Simulation summary

B2 NiMn in Pm-3m (+3% uniaxial strain along [001]) was studied in r2SCAN, where its min. optical phonon freq. at Γ (imag. as negative) equals 256.6 cm-1. Within r2SCAN, Ga2In3N4As in R3m, no. 160 (+2.25% strain along [0001], no Poisson relaxation) is found to have a min. optical phonon freq. at Γ (imag. as negative) of 46.47 cm-1. Within PBEsol, CoPt in R-3m is found to have a min. optical phonon freq. at Γ (imag. as negative) of 57.28 cm-1. Within vdW-DF-cx, AlB2-type zirconium boride in P6/mmm, no. 191 (+1% (10-10) biaxial strain) is found to have a min. optical phonon freq. at Γ (imag. as negative) of 439.6 cm-1. Within MACE-MPA-0 (machine-learned potential), AlNiPt2 in P4/mmm, no. 123 is found to have a min. optical phonon freq. at Γ (imag. as negative) of 95.71 cm-1. Within PET-OMat-S (machine-learned potential), Hg4SeTe3 in Pm, no. 6 (cell parameters taken from Cd4SeTe3) is found to have a min. optical phonon freq. at Γ (imag. as negative) of 15.88 cm-1. Within PBEsol, Li2LuO6I in R-3 (at 8 GPa) is found to have a min. optical phonon freq. at Γ (imag. as negative) of 133.6 cm-1, a direction-averaged optical dielectric constant of 3.869, a n∞ (orientational average) of 1.967 and a birefringence Δn (ne − no) of 0.033. Al2Co3Nb in P4/mmm, no. 123 (pressurized to 20 GPa) was studied in PBEsol, where its min. optical phonon freq. at Γ (imag. as negative) equals 154.0 cm-1. Within r2SCAN, In5N4Sb in R3m, no. 160 is found to have a min. optical phonon freq. at Γ (imag. as negative) of 19.31 cm-1. ZrAs2O6F2 in P-3m1 was studied in r²SCAN+D3(BJ), where its min. optical phonon freq. at Γ (imag. as negative) equals -38.04 cm-1. 2H-VTe2 in P63/mmc was studied in BEEF-vdW, where its min. optical phonon freq. at Γ (imag. as negative) equals 14.14 cm-1. Within MACE-MPA-0+D3(BJ) (machine-learned potential), Zn4CsP2As in P4/mmm, no. 123 is found to have a min. optical phonon freq. at Γ (imag. as negative) of 51.52 cm-1. GaAlIn2As2Sb2 in Pm, no. 6 (-1.5% (001) biaxial strain) was studied in r2SCAN, where its min. optical phonon freq. at Γ (imag. as negative) equals 42.88 cm-1. ZnK3F6 in P-1, no. 2 was studied in r2SCAN, where its min. optical phonon freq. at Γ (imag. as negative) equals 45.04 cm-1. Within r2SCAN, InGa2Al3Sb6 in P3m1 (-1% biaxial strain in the (11-20) plane) is found to have a min. optical phonon freq. at Γ (imag. as negative) of 28.99 cm-1. Within bond-order (force field), cadmium(II) selenide (CdSe) in P42/mnm, no. 136 (+1.2% [110]/[001] shear strain) is found to have a min. optical phonon freq. at Γ (imag. as negative) of 23.07 cm-1. Within PBEsol, Zn3MgSe3Te in Amm2, no. 38 (+3% equibiaxial strain in (001), other strain components zero) is found to have a min. optical phonon freq. at Γ (imag. as negative) of 51.66 cm-1. InGaS2Se in Cm (+1.5% biaxial strain in the (001) plane) was studied in HSE06, where its min. optical phonon freq. at Γ (imag. as negative) equals 38.41 cm-1. PtIrNiCr in Pmmm, no. 47 was studied in PBEsol, where its min. optical phonon freq. at Γ (imag. as negative) equals 101.9 cm-1. Within r2SCAN, Ag3FrS2 in P-3m1, no. 164 is found to have a min. optical phonon freq. at Γ (imag. as negative) of 41.04 cm-1, a direction-averaged optical dielectric constant of 4.304, a n∞ (orientational average) of 2.075 and a birefringence Δn (ne − no) of -0.313. Be4SiGe in R-3m, no. 166 was studied in PBEsol, where its min. optical phonon freq. at Γ (imag. as negative) equals -61.83 cm-1. MgAu2SrGe in Imm2, no. 44 was studied in PET-MAD-S 1.6 (machine-learned potential), where its min. optical phonon freq. at Γ (imag. as negative) equals 56.41 cm-1. Within LDA, NaLiAgBi in F-43m (on the lattice of NaLiAgSb) is found to have a min. optical phonon freq. at Γ (imag. as negative) of 112.5 cm-1. Within PET-OMat-S (machine-learned potential), MgHgZn2Te4 in P3m1 (-1% biaxial strain in the (0001) plane) is found to have a min. optical phonon freq. at Γ (imag. as negative) of 25.05 cm-1.